Simulation summary

monoclinic Ni-Fe compound Ni₃Fe (C2/m)
functional: PBEsol
a-axis lattice constant: 8.172 Å
cell length b: 2.460 Å
c-axis lattice parameter: 4.277 Å
density ρ: 9.098 g/cc
mean nearest-neighbour (NN) spacing: 2.458 Å
conventional-cell β: 99.99 deg

rhombohedral bismuth titanium aluminum oxide Bi₂TiAlO₆ (R3)
functional: MACE-MPA-0 (machine-learned potential)
remark: without LO-TO splitting
highest Γ-point phonon frequency: 594 cm⁻¹

monoclinic hafnium titanium oxide HfTiO₄ (C2), under biaxial strain of +2% in the (001) plane
functional: B3LYP
computed energy band gap: 4.45 eV
measured: HfTiO4 (orthorhombic, Pbcn): optical gap = 3.42 eV (film, as deposited, indirect allowed transition, XPS Hf:Ti 0.48:0.52, optical absorption)

ZrSi2N4 (R3m)
functional: PBEsol
remark: without LO-TO splitting
highest Γ-point phonon frequency: 918 cm⁻¹

PtSSe, sheet
functional: HSE06
computed energy band gap: 2.26 eV

rhombohedral zirconium tin sulfide ZrSn₃S₈ (R3̄m)
functional: r²SCAN
elastic Debye temperature θ_D: 295.5 K

trigonal TiTaSeTe₃ (P3m1), at the lattice parameters of WTaSeTe₃
functional: PBEsol
D(E) averaged from about 0.2 eV below to about 0.2 eV above E_F: 0.938 states/eV per atom

monoclinic Sn₃S₄Se₂ (Cm), -2.25% equibiaxial strain in (001), other strain components zero
functional: HSE06@PBE
computed direct band gap: 1.638 eV